DFT results

| Compound | Space group | Functional | Remark | ΔEf [eV atom⁻¹] |
|---|---|---|---|---|
| Sn5C3Ge2 | P3m1 | PET-MAD-S 1.6 (machine-learned potential) | - | 0.69 |
| AlBN2 | C2/m | MACE-MPA-0 (machine-learned potential) | doubtful: it includes the strain energy of another functional's geometry | -0.86 |
| ordered Ga0.5Al0.5N | Ima2 | PET-OMAD-S (machine-learned potential) | - | -1.04 |
| ZnSnN2 | Ima2 | DFT-PBEsol | doubtful: it includes the strain energy of another functional's geometry | 0.06 |
| LuSi2NbO8 | I-4m2 | DFT-r2SCAN | doubtful: it includes the strain energy of another functional's geometry | -3.24 |
| beta-TaNO | P21/c | DFT-PBEsol | - | -2.07 |
| Ti2W2Cu | Cm | DFT-PBEsol | - | 0.10 |
| ScAlN2 | P3m1 | PET-OMat-S+D3(BJ) (machine-learned potential) | - | -1.58 |